GeHSe [Immm]
functional: r²SCAN+rVV10 shifted to the HSE06 gap
refractive index at 589 nm (along a): 9.50
refractive index at 589 nm (along b): 9.45
refractive index at 589 nm (along c): 2.92

copper nickel tantalum oxide (Cu2NiTaO6) [P1]
functional: r²SCAN+U shifted to the HSE06 gap
refractive index at 589 nm (nearly perpendicular to the ac plane): 2.24
refractive index at 589 nm (at 24° from c): 3.17
refractive index at 589 nm (at 23° from a): 3.18

PbMnPa2O8 [Cmmm]
functional: r²SCAN shifted to the HSE06 gap
refractive index at 589 nm (along a): 2.43
refractive index at 589 nm (along b): 2.02
refractive index at 589 nm (along c): 2.90

cesium lithium plutonium oxide (CsLiPuO3) [P21/m]
functional: r²SCAN shifted to the HSE06 gap
refractive index at 589 nm (at 32° from a): 1.78
refractive index at 589 nm (at 53° from c): 2.02
refractive index at 589 nm (along b): 2.06

TlReO4 [P21/c]
functional: r²SCAN shifted to the HSE06 gap
refractive index at 589 nm (along b): 2.09
refractive index at 589 nm (at 38° from c): 2.11
refractive index at 589 nm (at 39° from a): 2.13

GaPoBr [Pnnm]
functional: r²SCAN shifted to the HSE06 gap with spin–orbit coupling
refractive index at 589 nm (along a): 3.41
refractive index at 589 nm (along b): 2.83
refractive index at 589 nm (along c): 3.86

K7CaLu2B15O30 [R32]
functional: r²SCAN shifted to the HSE06 gap
refractive index at 589 nm (across c): 1.55
refractive index at 589 nm (along c): 1.56

Tl2PbBr2F2 [I4/mmm]
functional: r²SCAN shifted to the HSE06 gap with spin–orbit coupling
refractive index at 589 nm (across c): 2.21
refractive index at 589 nm (along c): 2.49

potassium sodium iron hydride (KNa2FeH6) [P-1]
functional: r²SCAN shifted to the HSE06 gap
refractive index at 589 nm (at 58° from b): 1.74
refractive index at 589 nm (at 30° from a): 1.74
refractive index at 589 nm (nearly perpendicular to the ab plane): 1.75

chalcopyrite MgSnSb2
functional: r²SCAN+rVV10 shifted to the HSE06 gap
refractive index at 589 nm (across c): 3.75
refractive index at 589 nm (along c): 3.45

PbC10N2H8Br2 [C2/m]
functional: r²SCAN+rVV10 shifted to the HSE06 gap
refractive index at 589 nm (at 29° from c): 1.80
refractive index at 589 nm (along b): 2.07
refractive index at 589 nm (at 22° from a): 2.09

gadolinium ruthenium oxide (Gd5Ru2O12) [C2/m]
functional: r²SCAN shifted to the HSE06 gap
refractive index at 589 nm (along c): 2.25
refractive index at 589 nm (perpendicular to the bc plane): 2.52
refractive index at 589 nm (along b): 3.28